First-principles data

Within G0W0 with the Bethe-Salpeter equation (from r2SCAN), HfZr3O8 (P1) is found to have a lowest direct exciton energy (G0W0+BSE) of 5.47 eV and a theoretical exciton binding energy E_b accounted for in the optical band gap of 0.64 eV.